DFT results

Q: What does PET-MAD-S 1.6 (machine-learned potential) give for Li₂NaTaSe₂S₂ (Fmm2)?
A: The B_0 is 26 GPa.

Task: estimate the PBEsol+DMFT result for pentlandite-type Co₉Se₈.
Answer: maximum dynamically screened moment of a d shell in the paramagnetic state 0.180 μB, maximum short-time (τ = 0) d-shell moment 1.459 μB and m*/m_band 1.496